{"compound": "Li2Ag", "space_group": "P6/mmm", "method": "PET-MAD-S 1.6 (machine-learned potential)", "cell volume per atom [Å3/atom]": 15.9}
{"compound": "TiAs", "space_group": "P63/mmc", "system": "started as P63/mmc", "method": "GGA-PBE", "cell volume per atom [Å3/atom]": 17.5}